Crystal; Symmetry; Case; Functional; Remark; Result
Ti2Ba3O7; Fmm2; at 7.5 gigapascals; DFT (PBEsol); -; "a-axis length 5.540 angstrom; unit cell dimension b 20.76 angstrom; cell length c 5.540 angstrom; calculated density 6.459 g/cm3; mean nearest-neighbor separation 2.130 angstrom; shortest Ba–neighbor distance in the first coordination shell 2.628 angstrom"
In3AgSb2Te2; P-4m2; (001) biaxial strain, ε∥ = +3%, ε⊥ = 0; hybrid DFT (HSE06); -; theoretical lowest direct bandgap 0.200 eV
CaYPd4In2; P-6m2; -; DFT (r2SCAN); -; V/N 20 A^3/atom
Mg3GeS4; I-42m; -; r²SCAN+rVV10; -; hole effective mass mh* harmonically averaged over directions 0.884 m_e
ordered Sn0.5Si3Ge2.5C; R3m; -; hybrid DFT (HSE06); -; theoretical bandgap 0.0 eV
InPd; P6/mmm; -; PET-OMat-S (machine-learned potential); without LO-TO splitting; highest-frequency Γ mode without LO–TO splitting 214 cm⁻¹
KInO2; P63/mmc; +2% biaxial strain in the (11-20) plane, other dimensions held; N12; -; "lowest optical phonon frequency at Γ (imaginary shown as negative) 39.39 cm⁻¹; average high-frequency dielectric constant 3.741; static refractive index n(0) averaged over directions 1.934"
InPd6V; P4/mmm; -; DFT (LDA); -; net magnetic moment μ 0.0 Bohr magnetons per atom
Cs2SnClBr5; I4mm; on the lattice of Cs2GeClBr5; hybrid DFT (HSE06); -; theoretical lowest direct bandgap 2.711 eV
Au3Cr; Pm-3m; -; rSCAN; -; net magnetic moment μ 1.2 Bohr magnetons per atom
Ru2LuB2; I4/mmm; -; hybrid DFT (HSE06); -; electronic density of states near the Fermi level (within about 0.2 eV) 0.210 states/eV per atom
SnCd2ZnO4; Imma; -; HISS+SOC; -; theoretical bandgap 0.9 eV
ZnTa2C; R-3m; -; r²SCAN+D3(BJ); -; "electronic density of states near the Fermi level (within about 0.2 eV) 0.241 states/eV per atom; mean magnitude of the group velocity on the Fermi surface 4.148 10⁵ m/s"
InAl2NAs2; Cm; at 8 GPa; DFT (LDA); -; V/N 17 A^3/atom
ordered In0.5Al0.5P0.25As0.75; Cm; -; PET-OMat-S+D3(BJ) (machine-learned potential); -; heat of formation -0.3 eV atom⁻¹
Nb3ZrC2N2; P3m1; -; HSE12+SOC; -; V/N 11 A^3/atom
Sr2AuP; R3m; -; DFT (r2SCAN); doubtful; hole effective mass mh* harmonically averaged over directions 1.642 m_e
Re3Ru5; P-6m2; -; PET-OMAD-S (machine-learned potential); -; lowest optical phonon frequency at Γ (imaginary shown as negative) 55.00 cm⁻¹
ordered Zn0.75Cd0.25P2; P1; -; DFT (r2SCAN); -; "hole effective mass mh* harmonically averaged over directions 0.439 m_e; maximum zone-centre vibrational frequency of the computational cell 475.7 cm⁻¹; E_mix (ref. CdP2 and ZnP2, both Pna21) 11.70 meV/atom"
ZnGeTeO6; P312; -; SevenNet-l3i5+D3(BJ) (machine-learned potential); without LO-TO splitting; highest-frequency Γ mode without LO–TO splitting 676 cm⁻¹
WMo3N4; P3m1; -; hybrid DFT (HSE06); -; "C33 679.6 GPa; C44 45.55 GPa; Poisson's ratio (Hill) 0.401; longitudinal wave velocity of the polycrystalline aggregate 6.330 km s⁻¹; transverse acoustic velocity vT in polycrystalline form 2.574 km s⁻¹; Debye temperature from elastic wave velocities 384.0 K"
Mo2VS5Se; P3m1; lattice fixed to that of WMo2S5Se; rVV10; -; lowest optical phonon frequency at Γ (imaginary shown as negative) 21.48 cm⁻¹
Ga2AgZr; P4/mmm; at 6 gigapascals; DFT (r2SCAN); without LO-TO splitting; highest-frequency Γ mode without LO–TO splitting 242 cm⁻¹
TlNaS; P3m1; -; PET-OMat-S (machine-learned potential); -; "C44 0.53 GPa; Poisson's ratio (Hill) 0.343; longitudinal wave velocity of the polycrystalline aggregate 1.585 km s⁻¹; transverse acoustic velocity vT in polycrystalline form 0.774 km s⁻¹; Debye temperature from elastic wave velocities 84.27 K"